Computed values

Task: estimate the SevenNet-l3i5 (machine-learned potential) result for Ta2LiKO6 [R3, rhombohedral].
Answer: enthalpy of formation -2.7 eV per atom

Q: What does PBE give for W5Ti2 [Fmmm, orthorhombic] (remark: doubtful: it includes the strain energy of another functional's geometry)?
A: The enthalpy of formation is 0.0 eV per atom.

Q: What does PET-OMat-S (machine-learned potential) give for Hg5Mg3Se2Te6 [R3m, rhombohedral]?
A: The enthalpy of formation is -0.4 eV per atom.

Q: What does MACE-MPA-0 (machine-learned potential) give for Al4PAs2Sb [R3m]?
A: The enthalpy of formation is -0.4 eV per atom.

Task: estimate the PBE result for Ag3PO4 [C2/c, monoclinic].
Answer: enthalpy of formation -1.1 eV per atom
Measurements on Ag3PO4 (P-43n) find a formation enthalpy of -1005 kJ/mol (298 K).

Task: estimate the r2SCAN result for PtSnVSe6 [P3m1, trigonal] (remark: doubtful: it includes the strain energy of another functional's geometry).
Answer: enthalpy of formation -0.5 eV per atom

Q: What does optB88-vdW give for Sn3C2Ge [Imm2, orthorhombic]?
A: The enthalpy of formation is 0.7 eV per atom.

Task: estimate the PBEsol result for MoHf3C4 [R-3m, rhombohedral].
Answer: enthalpy of formation -0.8 eV per atom

Q: What does PBEsol give for NbWCN [Pm, monoclinic]?
A: The enthalpy of formation is -0.4 eV per atom.

Q: What does PBEsol give for VHfC [P3m1, trigonal] (remark: doubtful: it includes the strain energy of another functional's geometry)?
A: The enthalpy of formation is -0.5 eV per atom.

Q: What does r²SCAN+D3(BJ) give for InB7P8 [Pmm2, orthorhombic]?
A: The enthalpy of formation is 0.3 eV per atom.

Q: What does MACE-MPA-0 (machine-learned potential) give for Rb2Pd3S4 [Fddd]?
A: The enthalpy of formation is -0.7 eV per atom.

Task: estimate the r2SCAN result for Sc2Ge2S5 [P-3m1] (remark: doubtful: it includes the strain energy of another functional's geometry).
Answer: enthalpy of formation -1.3 eV per atom

Q: What does rSCAN give for Sb2Al3As5 [R3m] (remark: doubtful: it includes the strain energy of another functional's geometry)?
A: The enthalpy of formation is -0.2 eV per atom.

Task: estimate the PBEsol result for KNiS6I [P312].
Answer: enthalpy of formation 0.1 eV per atom

Q: What does SCAN give for InCu3PdV3 [P4mm, tetragonal] (remark: doubtful: it includes the strain energy of another functional's geometry)?
A: The enthalpy of formation is 0.0 eV per atom.